DFT results

crystal, symmetry, system, functional, remark, surface energy per unit area [J/m^2]
Au₃Sb₂, Pbam, "(0 1 0) slab, 4.2 Å film", HSE06 hybrid DFT, doubtful: it includes the strain energy of another functional's geometry, 0.30
AuPt, P6₃/mmc, "(101̄0) slab, 12.1 Å film", PET-OMAD-S (machine-learned potential), -, 1.16